1. adsorbed AlH3(N(CH3)3) on RhAl(110) with Al/Rh termination: RPBE//rev-vdW-DF2 (remark: the same calculation in rev-vdW-DF2 missed its lab check) adsorbate binding energy (negative = attractive) -2.24 eV, formation energy (reference phases: Al(s), CH4(g), NH3(g), H2(g)) 1.13 eV
2. BuSH adsorbed on bare monoclinic WO3(001), coverage 0.92 per nm², intact: ωB97M-V//r2SCAN+rVV10 (remark: not checked against measurements) electronic adsorption energy ΔE_ads, exothermic negative -1.23 eV
3. SiH4 adsorbed on β-Si3N4(0001) with 6.0 Cl and 6.0 NH per nm², coverage 0.67 per nm², intact: RPBE-D3//r2SCAN+rVV10 (remark: not checked against measurements) electronic adsorption energy ΔE_ads, exothermic negative -0.16 eV
4. CH2CCHCCH on the Al/Ir-terminated (110) surface of IrAl: rev-vdW-DF2 (remark: this method missed its lab check) adsorbate binding energy (negative = attractive) -3.64 eV, formation energy ΔE_f with respect to gaseous CH4 and H2 5.73 eV
5. AlEt3 adsorbed on Si(100)-(2×1), with one Cl on each dimer atom, coverage 0.85 per nm², intact: ωB97M-V//r2SCAN+rVV10 (remark: not checked against measurements; counts from the monomer, though the vapour can be largely dimers; at best metastable, as a reacted form is lower in r2SCAN+rVV10) electronic adsorption energy ΔE_ads, exothermic negative -0.63 eV
6. MoO2Cl adsorbed on the Mo(110) surface: rev-vdW-DF2 (remark: this method missed its lab check; some starts fell apart, so it may be short-lived) adsorbate binding energy (negative = attractive) -5.51 eV, formation energy (reference phases: Mo(s), HCl(g), H2O(g), H2(g)) -3.73 eV
7. PF3 adsorbate on PtSi(011) with Si termination, indexed with axes b < a < c: optB88-vdW//rev-vdW-DF2 (remark: the same calculation in rev-vdW-DF2 missed its lab check) adsorbate binding energy (negative = attractive) -0.45 eV, formation energy (gas-phase references: HF, PH3, H2) -1.99 eV
8. AlCl3 on the Al-precovered (12.8 atoms nm⁻²), Al/Ni-terminated NiAl(110) surface, 0.94 nm² cell: r2SCAN+rVV10//rev-vdW-DF2 (remark: the same calculation in rev-vdW-DF2 missed its lab check on clean surfaces) adsorbate binding energy (negative = attractive) -1.65 eV, ΔΔE_ads vs. clean surface (positive = weaker binding) 0.18 eV
9. HfCp(NMe2)3 adsorbed on a free monolayer of WSe2, coverage 0.66 per nm², intact: r2SCAN+rVV10 (remark: not checked against measurements) electronic adsorption energy ΔE_ads, exothermic negative -0.75 eV
10. Ta(NMe2)5 adsorbed on hydroxylated rutile SnO2(110), with 4.7 terminal OH and 4.7 bridging OH per nm², coverage 0.78 per nm², intact: HSE06-D3//r2SCAN+rVV10 (remark: not checked against measurements; the program warned about an electronic state; the gap nearly closes, so it's sensitive to the cell and method; depends on the slab's thickness) electronic adsorption energy ΔE_ads, exothermic negative -0.90 eV
11. AlMe2Cl adsorbed on bare rutile TiO2(110), coverage 0.87 per nm², intact: RPA@PBEsol//r2SCAN+rVV10 (remark: not checked against measurements; depends on the slab's thickness; counts from the monomer, though the vapour can be largely dimers) electronic adsorption energy ΔE_ads, exothermic negative -1.84 eV
12. PCl3 adsorbed on bare α-Al2O3(0001), coverage 0.73 per nm², intact: RPBE-D3//r2SCAN+rVV10 (remark: not checked against measurements; at best metastable, as a reacted form is lower in r2SCAN+rVV10) electronic adsorption energy ΔE_ads, exothermic negative -0.75 eV
13. hydrogen adatom on the clean Cu2O (111) surface, coverage 0.81 per nm²: rev-vdW-DF2//r2SCAN+rVV10 (remark: not checked against measurements; distant slab atoms move, so it may depend on the cell's size; the surface is metastable, as it has a lower form) electronic adsorption energy ΔE_ads, exothermic negative -2.33 eV, E(adsorbate/surface) − E(surface) − ½E(H2) 0.10 eV
14. Si(OEt)4 adsorbed on Si0.5Ge0.5(100)-(2×1), with one H on each dimer atom, coverage 0.82 per nm², intact: RPBE-D3//r2SCAN+rVV10 (remark: not checked against measurements; one random arrangement of the alloy) electronic adsorption energy ΔE_ads, exothermic negative -0.55 eV
15. CH3C(CH2)NH2 adsorbed on Si-terminated CoSi2(111): r2SCAN+rVV10//rev-vdW-DF2 (remark: the same calculation in rev-vdW-DF2 missed its lab check) adsorbate binding energy (negative = attractive) -1.41 eV, formation energy (gas-phase references: CH4, NH3, H2) 2.23 eV
16. ZnEt2 adsorbed on bare bixbyite Y2O3(111), coverage 0.52 per nm², intact: r2SCAN+rVV10 (remark: not checked against measurements) electronic adsorption energy ΔE_ads, exothermic negative -1.90 eV